DFT results

According to PBEsol, trigonal HfVW (P3m1, #156) (lattice fixed to that of TiVW) has a density of states within about 0.2 eV of the Fermi level of 1.094 states/eV per atom, a mean Fermi velocity of 3.452 10⁵ m/s, a Drude plasma energy (mean over directions) of 5.859 eV, a Drude plasma energy (in the basal plane) of 5.598 eV, a Drude plasma energy (along c) of 6.348 eV and a resistivity times mean free path, ρλ (mean over directions) of 6.397 10⁻¹⁶ Ω m². At the TPSS level, Rh2InSn3 (Fmm2) shows a density of states within about 0.2 eV of the Fermi level of 0.455 states/eV per atom. At the HSE06 level, BaNi (P63/mmc) shows a density of states within about 0.2 eV of the Fermi level of 0.316 states/eV per atom. According to PBEsol, HfZn5 (Cmmm) has a density of states within about 0.2 eV of the Fermi level of 0.342 states/eV per atom, a shear modulus (Hill average) of 54.98 GPa, a Young's modulus (Hill average) of 140.8 GPa, a Poisson's ratio (Hill average) of 0.281, a longitudinal speed of sound in a polycrystal of 4.414 km/s and a transverse speed of sound in a polycrystal of 2.437 km/s. At the HSE06 level, CuAl (P4mm) shows a density of states within about 0.2 eV of the Fermi level of 0.262 states/eV per atom. At the PBEsol level, tetragonal NbAg$_{4}$ (I4/m, #87) ((001) plane strained biaxially by -3%) shows a density of states within about 0.2 eV of the Fermi level of 0.786 states/eV per atom, an energy relative to the unstrained cell of 13.84 meV/atom and a mean in-plane stress, positive in tension of -5.341 GPa. According to r2SCAN, cubic HfTa (Fd$\bar{3}$m, #227) (lattice fixed to that of HfW) has a density of states within about 0.2 eV of the Fermi level of 1.403 states/eV per atom and a mean Fermi velocity of 4.737 10⁵ m/s. According to r2SCAN, orthorhombic WAlO$_{4}$ (Cmmm, #65) ((001) plane strained biaxially by +2%) has a density of states within about 0.2 eV of the Fermi level of 0.173 states/eV per atom, an energy relative to the unstrained cell of 12.90 meV/atom and a mean in-plane stress, positive in tension of 10.12 GPa. According to HISS+SOC, hexagonal TiPdGe (P$\bar{6}$m2, #187) has a density of states within about 0.2 eV of the Fermi level of 0.253 states/eV per atom and a mean Fermi velocity of 4.560 10⁵ m/s. At the LDA level, rhombohedral Y$_{2}$Rh$_{3}$Si (R$\bar{3}$m, #166) shows a density of states within about 0.2 eV of the Fermi level of 0.499 states/eV per atom. According to HSE06, YPt3Ga4 (P4/mmm) has a density of states within about 0.2 eV of the Fermi level of 0.385 states/eV per atom. At the PBEsol level, Zr2Cr3Ir (R-3m) shows a density of states within about 0.2 eV of the Fermi level of 1.010 states/eV per atom, a shear modulus (Hill average) of 66.86 GPa, a Young's modulus (Hill average) of 181.9 GPa, an elastic constant C11 of 294.2 GPa, an elastic constant C12 of 180.7 GPa and an elastic constant C13 of 165.9 GPa.